Calculated properties

r2SCAN shifted to the HSE06 gap + spin-orbit coupling gives trigonal NaLiTeCl6 (P-31c, trigonal) a refractive index at 589 nm (E ⊥ c) of 2.18 and a refractive index along the c axis at 589 nm of 2.15. r2SCAN meta-GGA gives Y5Sn3P (P63/mcm) a V/N of 26.8 Å³ per atom. r2SCAN meta-GGA predicts that cubic NaBa4Sb3O12 (Im-3m, cubic) has a rigidity modulus of 78.8 GPa, a Young's modulus E of 194 GPa, a transverse contraction ratio of 0.23, a density of 6.56 g/cc, a bulk modulus of 120 GPa and a universal anisotropic index of 0.00. In the lab, NaBa4Sb3O12 (Im-3m) shows a density of 6.65 g/cm³ (cubic). GW (G₀W₀@r2SCAN) gives arsenopyrite-type FeSbS a theoretical band gap of 0.92 eV. r2SCAN+rVV10 predicts that monoclinic Li3PrPm2Te6 (C2/m, monoclinic) (remark: 4f levels left out) has a theoretical direct band gap of 1.66 eV, a theoretical Eg^SOC of 0.77 eV and a theoretical direct band gap with SOC of 1.60 eV. r2SCAN+U predicts that triclinic LiCo(PO4)F (P-1, triclinic) has a largest on-site spin moment (sphere-integrated) of 3.07 Bohr magnetons. r2SCAN meta-GGA gives orthorhombic Ba2CuTaS5 (Cmc21, orthorhombic) a theoretical band gap of 0.00 eV. r2SCAN meta-GGA gives tetragonal YScNi2 (P4/mmm, tetragonal) a B0 of 101 GPa. r2SCAN meta-GGA gives tetragonal ScAgSb2 (P4/nmm, tetragonal) a density of states at the Fermi level of 0.30 per eV per atom. r2SCAN+rVV10 gives triclinic C2H14Cl2CuN10O14 (P-1, triclinic) a minimum hydrogen–oxygen bond distance d_min of 0.97 angstrom, a minimum nitrogen–hydrogen bond distance d_min of 1.01 angstrom, a minimum nitrogen–oxygen bond distance d_min of 1.23 angstrom, a minimum carbon–nitrogen bond distance d_min of 1.32 angstrom, a NN N–N separation of 1.35 angstrom and a minimum chlorine–oxygen bond distance d_min of 1.44 angstrom. r2SCAN meta-GGA predicts that cubic PdAgAl2 (Fm-3m, cubic) has a minimum silver–aluminum bond distance d_min of 2.69 angstrom and a minimum palladium–aluminum bond distance d_min of 2.69 angstrom. r2SCAN meta-GGA predicts that Ti2Ir6B (P4/mmm) has a ρλ figure of merit along the worst transport axis of 22.2 ×10⁻¹⁶ Ω m². r2SCAN meta-GGA predicts that Sc2HfNb3N6 (C2/m) has an interband part of Im ε(ω) at a photon energy of 0.5 eV of 74, an interband part of Im ε(ω) at a photon energy of 0.75 eV of 47, an interband part of Im ε(ω) at a photon energy of 1 eV of 31, an interband part of Im ε(ω) at a photon energy of 1.25 eV of 14, an interband part of Im ε(ω) at a photon energy of 1.5 eV of 12 and an interband part of Im ε(ω) at a photon energy of 2 eV of 20. r2SCAN meta-GGA predicts that monoclinic Y8RuIn2 (C2/m, monoclinic) has a principal component of the electric field gradient at the ruthenium site of -11.6 ×10²¹ V/m², an asymmetry parameter η of the Ru EFG tensor of 0.47, a magnitude of the Ru quadrupole coupling constant of 129 MHz, a position of the highest-frequency peak in the ruthenium NQR spectrum of 37.1 MHz, a principal component of the electric field gradient at the indium site of -4.94 ×10²¹ V/m² and an asymmetry parameter η of the In EFG tensor of 0.63. r2SCAN meta-GGA predicts that hexagonal TiAuSn (P63mc, hexagonal) has a Ti-site μ_spin magnitude (incl. SOC) of 1.06 Bohr magnetons. r2SCAN+rVV10 gives tetragonal Ba2Pd4GeBi3 (P-4m2, tetragonal) a mean Bader charge on barium atoms of 1.28 e, a mean Bader charge on palladium atoms of -0.61 e, a mean Bader charge on germanium atoms of -0.10 e and a mean Bader charge on bismuth atoms of -0.01 e.